Al2PdSc4Zn (R-3m), neutral Sc_{Zn} defect, pure-element reservoirs, 32-atom supercell
functional: PET-MAD-S 1.6 (machine-learned potential)
defect formation energy: 1.21 eV

Ge3Si(100) slab (P2_1/m), 13.7 Å slab, dangling bonds saturated with H
functional: r2SCAN+rVV10
remark: doubtful: it includes the strain energy of another functional's geometry
surface formation energy with respect to the bulk and H2 molecules: 0.428 J/m^2

Ni3RhSb4Sr2 (C222), Pd_{Ni} defect (4-fold site), 1 in every 9 substituted
functional: GGA-PBEsol
average DOS within approximately ±0.4 eV of the Fermi level: 0.598 states/eV per atom

AgAl4Au2Pt (P2_1)
functional: GGA-PBEsol
remark: doubtful: it relaxed to a cell whose proportions differ from the given one's by over 8%
average DOS within approximately ±0.4 eV of the Fermi level: 0.183 states/eV per atom
ΔH_mix relative to AgAuAl2 (P-1) and PtAuAl2 (P-1): -6.117 meV per atom

Ag2AlCuSc4 (R-3m), Zn_{Ag} defect, 1 in every 8 substituted
functional: GGA-PBEsol
average DOS within approximately ±0.4 eV of the Fermi level: 0.853 states/eV per atom

InGaSe2 (P-1)
functional: PET-OMat-S (machine-learned potential)
average volume per atom: 29.3 Å³ per atom

La2AgP2O (C2/m), Cd substituting for Ag, 1 in 6
functional: r2SCAN meta-GGA
substitution energy: 0.53 eV

HfP6Y5(010) slab (C2/m), film thickness 5.9 Å
functional: r2SCAN+SOC
remark: doubtful: it includes the strain energy of another functional's geometry
γ_surf: 1.64 J/m^2

FeBi2SnO6 (P21/c), (010) surface, 9.0 Å film
functional: HSE06 hybrid DFT
calculated bandgap energy: 2.76 eV

Na5AgAs2S8 (Pm)
functional: r2SCAN meta-GGA
remark: doubtful
electron effective mass: 0.46 m_e

TaAl (I41/amd)
functional: PET-OMAD-S (machine-learned potential)
E_form: -0.20 eV/atom
experiment: TaAl (phase not stated): formation enthalpy -19.2 kcal/mol, or -0.416 eV/atom (298 K)

AgO5Se2 (P-1), neutral Cu_{i} defect, 32-site supercell
functional: TM
remark: doubtful: a label or description may not fit the structure that was computed
calculated largest energy gap near the Fermi level: 1.482 eV
calculated electronic gap between occupied and empty levels: 0.000 eV

PtRh2S4 (I4_1/amd), neutral V_{S} defect, pure-element reservoirs, 28-atom supercell
functional: GGA-PBEsol
defect formation energy: 2.60 eV

BeHgTe4Zn2 (I-4), Ga_{Zn} defect (site 2 of 2), 1 in every 10 substituted
functional: HSE06 hybrid DFT
substitution energy: 1.44 eV

MoS8Ta2Zr (Pmm2), neutral V_{S} defect (next to 1 Ta and 2 Zr), pure-element reservoirs, 24-atom supercell
functional: r2SCAN meta-GGA
remark: doubtful: it includes the strain energy of another functional's geometry
defect formation energy: 2.40 eV

La4SSeTe2 (P2/m), neutral V_{La} defect (next to 1 S, 2 Se and 3 Te), 32-site supercell
functional: GGA-PBEsol
average DOS within approximately ±0.4 eV of the Fermi level: 0.499 states/eV per atom